crystal, space group, system, functional, remark, result
α-As, -, -, PBE, -, highest zone-centre vibration of the computed cell 248.4 cm⁻¹
Cr2 Te4 Zn1, "Fd-3m, no. 227", -, PBE, -, net moment 0.85 μB/atom
Mo1 N2 Ta1, "P-6m2, no. 187", -, PBE, without LO-TO splitting, top optical phonon 594 cm-1
NaGdSSe, R3m, -, r²SCAN, -, net moment 1.75 μB/atom
F6 In2 Si1, "Fm-3m, no. 225", -, PBEsol, -, volume 16.4 Å³/atom
brannerite-type CdV2O6, "C2/m, no. 12", under biaxial strain of +2% in the (010) plane, PET-OMat-S (machine-learned potential), -, "energy relative to the unstrained cell 3.028 meV/atom; mean in-plane stress, positive in tension 1.627 GPa"
Bi1 Hg1 I1 Zn1, "P3m1, no. 156", -, PET-OMat-S (machine-learned potential), -, energy of formation -0.12 eV/atom
BaAlGaO3H2, P-62c, -, SevenNet-0 (machine-learned potential), -, energy of formation -1.70 eV/atom